Task: estimate the EAM (force field) result for Ti2Pt (I4/mmm, no. 139).
Answer: bulk modulus 148 GPa